r²SCAN+rVV10 gives C₆H₁₆CoN₁₀O₈ (P-1, triclinic) an EFG tensor eigenvalue V_zz for Co of 10.6 ×10²¹ V/m², a η of the EFG at Co of 0.70, a magnitude of the Co quadrupole coupling constant of 108 MHz and a highest nuclear quadrupole resonance frequency of cobalt of 21.9 MHz.
r2SCAN predicts that HfZr₃Si₂ (Fmm2, orthorhombic) has an EFG tensor eigenvalue V_zz for Hf of 7.60 ×10²¹ V/m², a η of the EFG at Hf of 0.53, a magnitude of the Hf quadrupole coupling constant of 620 MHz, a highest nuclear quadrupole resonance frequency of hafnium of 129 MHz, an EFG tensor eigenvalue V_zz for Si of 4.63 ×10²¹ V/m² and a η of the EFG at Si of 0.01.
r2SCAN gives YFe₄P₁₂ (Im-3, cubic) an EFG tensor eigenvalue V_zz for Y of 0.00 ×10²¹ V/m², an EFG tensor eigenvalue V_zz for Fe of 3.73 ×10²¹ V/m², a η of the EFG at Fe of 0.00, an EFG tensor eigenvalue V_zz for P of -5.46 ×10²¹ V/m² and a η of the EFG at P of 0.67.
r2SCAN predicts that Y2Cu2O2TeSe (P4mm) has an EFG tensor eigenvalue V_zz for Cu of 1.10 ×10²¹ V/m², a η of the EFG at Cu of 0.20, a magnitude of the Cu quadrupole coupling constant of 5.83 MHz, a highest nuclear quadrupole resonance frequency of copper of 2.93 MHz, an EFG tensor eigenvalue V_zz for O of 0.67 ×10²¹ V/m² and a η of the EFG at O of 0.69.
r²SCAN+rVV10 predicts that Sr2PaP3 (C2/m) has an EFG tensor eigenvalue V_zz for Pa of 5.65 ×10²¹ V/m² and a η of the EFG at Pa of 0.23.
r2SCAN predicts that Cr3FeP4 (Pm) has an EFG tensor eigenvalue V_zz for Fe of 1.84 ×10²¹ V/m² and a η of the EFG at Fe of 0.35.
r2SCAN gives BaCaMg2 (P4/mmm) an EFG tensor eigenvalue V_zz for Ba of -4.13 ×10²¹ V/m², a η of the EFG at Ba of 0.00, a magnitude of the Ba quadrupole coupling constant of 23.6 MHz, a highest nuclear quadrupole resonance frequency of barium of 11.8 MHz, an EFG tensor eigenvalue V_zz for Ca of 1.02 ×10²¹ V/m² and a η of the EFG at Ca of 0.00.
r2SCAN gives Ti5NbFe4 (P4/mmm) an EFG tensor eigenvalue V_zz for Nb of -0.38 ×10²¹ V/m², a η of the EFG at Nb of 0.00, a magnitude of the Nb quadrupole coupling constant of 2.91 MHz and a highest nuclear quadrupole resonance frequency of niobium of 0.485 MHz.
r2SCAN gives MoPt6Al (P4/mmm) an EFG tensor eigenvalue V_zz for Mo of -1.18 ×10²¹ V/m², a η of the EFG at Mo of 0.00, a magnitude of the Mo quadrupole coupling constant of 0.630 MHz, a highest nuclear quadrupole resonance frequency of molybdenum of 0.189 MHz, an EFG tensor eigenvalue V_zz for Al of -0.05 ×10²¹ V/m² and a η of the EFG at Al of 0.00.
r2SCAN predicts that Sr₂CuO₂I (R-3m, rhombohedral) has an EFG tensor eigenvalue V_zz for I of 15.2 ×10²¹ V/m², a η of the EFG at I of 0.00, a magnitude of the I quadrupole coupling constant of 252 MHz and a highest nuclear quadrupole resonance frequency of iodine of 75.7 MHz.
r2SCAN gives Sc₅Ni₂Sb (I4/mcm, tetragonal) an EFG tensor eigenvalue V_zz for Ni of 3.36 ×10²¹ V/m², a η of the EFG at Ni of 0.67, a magnitude of the Ni quadrupole coupling constant of 13.2 MHz, a highest nuclear quadrupole resonance frequency of nickel of 7.07 MHz, an EFG tensor eigenvalue V_zz for Sb of 1.15 ×10²¹ V/m² and a η of the EFG at Sb of 0.00.
r²SCAN+U gives Cs₂PuBr₅Cl (Cm, monoclinic) an EFG tensor eigenvalue V_zz for Cl of 3.99 ×10²¹ V/m², a η of the EFG at Cl of 0.10, a magnitude of the Cl quadrupole coupling constant of 7.89 MHz and a highest nuclear quadrupole resonance frequency of chlorine of 3.95 MHz.